Calculated properties

When barium nickel tin germanide (BaNiSn₂Ge) (I4mm) is calculated with DFT-r2SCAN, the formation energy is -0.5 eV/atom.
When calcium lanthanum telluride (CaLa₅Te₆) (C2/m) is calculated with r²SCAN+rVV10, the formation energy is -1.8 eV/atom.
When nickel platinum oxide (NiPtO₄) (Cmmm) is calculated with r²SCAN+U, the formation energy is -0.7 eV/atom.
We ran DFT-r2SCAN on calcium bismuth tantalum oxide (CaBi₂TaO₈) (Cmmm) and found that its formation energy is -2.0 eV/atom.
We ran DFT-r2SCAN on AgZn2WO6 (C2/m) and found that its formation energy is -1.6 eV/atom.
We ran DFT-r2SCAN on intermetallic La₂YSn₂ (P4/mbm) and found that its formation energy is -0.9 eV/atom.
When CdAsP (I212121) is calculated with DFT-r2SCAN, the formation energy is -0.1 eV/atom.
When intermetallic LaNiGa (Pnma) is calculated with DFT-r2SCAN, the formation energy is -0.6 eV/atom.
We ran DFT-r2SCAN on indium aluminum nitride (InAl₂N₃) (Cc) and found that its formation energy is -1.1 eV/atom.
We ran r²SCAN+rVV10 on rubidium cerium uranium telluride (Rb₃CeU₂Te₆) (C2/m) and found that its formation energy is -1.4 eV/atom.
When lithium calcium neptunium sulfide (Li₂CaNpS₄) (I4̄m2) is calculated with DFT-r2SCAN, the formation energy is -1.9 eV/atom.
When Hf2Zr3Rh3 (Immm) is calculated with DFT-r2SCAN, the formation energy is -0.6 eV/atom.